Simulation summary

Crystal & Space group & Theory & G [GPa] & E-modulus [GPa] \\
\hline
Mg2VO3 & I4/mmm & r²SCAN+U & 125 & 303 \\
tetragonal thorium manganese aluminum germanide ThMn2AlGe & I4mm, tetragonal & DFT-r2SCAN & 57 & 141 \\
rhombohedral ordered In0.5Ga0.5Se & R3m, rhombohedral & r²SCAN+rVV10 & 18 & 45 \\
orthorhombic La3Co4Ni11 intermetallic & Cmmm, orthorhombic & DFT-r2SCAN & 52 & 139 \\